Calculated properties

## H-capped silicon (100)-(2×1) surface, one H on each atom of the dimers, reaction RuO4 → RuO3* + O* (with further changes of bonds, opening one of the surface's Si-Si bonds, with one of its O inserted into a bond of the surface), A = 1.18 nm² per cell
r2SCAN+rVV10 results
remark: a structure isn't fully relaxed; an unconfirmed saddle; other bonds change too
Ru–Si separation at the saddle point for the bond that forms: 2.43 Å
O–Si separation at the saddle point for the bond that forms: 1.62 Å
dTS(Ru–O) of the bond cleaved in the reaction: 2.90 Å
transition-state distance of the cleaved Si-Si bond: 3.13 Å
lower bound for the imaginary normal-mode frequency of the first-order saddle point: 24 cm-1

## bixbyite In2O3, N at an interstitial site (N_i), charge 0, C1 symmetry, local vibrational mode: the 3rd highest of 3, in a phonon gap
HSE06 at r2SCAN's lattice results
remark: its lab check passed, but had no case like this
harmonic frequency: 274 cm-1

## adsorbed TaBr species on the N-terminated (10-11) facet of ε-phase TaN
optB88-vdW//rev-vdW-DF2 results
remark: the same calculation in rev-vdW-DF2 missed its lab check
ΔEf (vs. Ta(s), HBr(g), H2(g)): -1.54 eV

## splitting of surface-bound CCCC into 2 surface-bound C2 fragments on the ruthenium/silicon-terminated (110) face of CsCl-type RuSi
rev-vdW-DF2 results
remark: this method missed its lab check; the surface itself rearranges
barrier height from the adsorbed reactant to the transition state: 1.19 eV